crystal; space group; system; theory; remark; result
Co2NiPt6(010) slab; No. 69; 11.2 Å thick; r²SCAN+rVV10; -; net moment 0.8 μB/atom
AsB5P2Sb2; No. 44; -; optB86b-vdW; -; hole mass (harmonic mean over directions) 0.244 m_e
4Hb-S2Ta; No. 194; Sn atom occupying a Ta lattice site (site 2 of 2), 1 in every 12 substituted; r²SCAN+SOC; -; density of states within about 0.4 eV of the Fermi level 0.492 states/eV per atom
V2WMoS8; P-6m2; neutral W interstitial, 36-atom cell, from the pure elements; SevenNet-0 (machine-learned potential); doubtful: it includes the strain energy of another functional's geometry; defect formation energy 1.4 eV
N2PbS2; No. 19; neutral missing Pb atom, 40-atom simulation cell, with respect to the elemental phases; HSE; doubtful: it includes the strain energy of another functional's geometry; defect formation energy 3.1 eV
Al4As4GaP(100) slab; No. 44; 8.0 Å thick; AM05; -; ionization energy 5.2 eV
Y2Au2Pb; P42/mnm; (100) surface, 11.9 Å film; GGA-PBEsol; -; calculated band gap 0.0 eV
Ga2In4SSe5; No. 156; neutral Ga-on-In antisite defect (site 1 of 4), 36-atom simulation cell, with respect to the elemental phases; rVV10; -; defect formation energy -0.1 eV